DFT results

Q: What does PBE give for Ge1 Ni2 Pt2 Si3 [No. 6]?
A: The V/N is 14.2 Å^3/atom.

Q: What does r²SCAN give for ordered Si0.5Ge2.5N4 [No. 6]?
A: The V/N is 12.0 Å^3/atom.

Task: estimate the PBEsol result for Ge3 Se3 Sn2 Te2 [No. 160].
Answer: V/N 25.4 Å^3/atom

Q: What does PBE+D3(BJ) give for Se4 Sn1 V1 [No. 10] (+2.4% uniaxial strain along [001])?
A: The V/N is 22.5 Å^3/atom.

Task: estimate the PET-MAD-S 1.6+D3(BJ) (machine-learned potential) result for Ga4 S1 Se1 Te2 [No. 156] (+2.4% biaxial strain in the (0001) plane).
Answer: V/N 27.3 Å^3/atom

Task: estimate the PBEsol result for Pb1 Se2 Sn1 [No. 166].
Answer: V/N 27.4 Å^3/atom

Q: What does revTPSS give for Ge2 O6 Sn1 Ti1 [No. 123]?
A: The V/N is 12.3 Å^3/atom.

Task: estimate the PBE result for O6 Pb1 Sr1 Zr2 [No. 25].
Answer: V/N 14.8 Å^3/atom

Q: What does rev-vdW-DF2 give for Al1 B3 N4 [No. 44]?
A: The V/N is 10.1 Å^3/atom.

Task: estimate the PET-OMAD-S (machine-learned potential) result for ordered Ge0.125Si0.875C [No. 156] (-1.5% uniaxial strain along [0001]).
Answer: V/N 10.4 Å^3/atom

Task: estimate the PET-MAD-S 1.6 (machine-learned potential) result for Zr6CN3 [R3].
Answer: V/N 14.7 Å^3/atom

Q: What does rev-vdW-DF2 give for Ga1 Ge2 S5 Sc1 [No. 156] (at 8 GPa)?
A: The V/N is 17.8 Å^3/atom.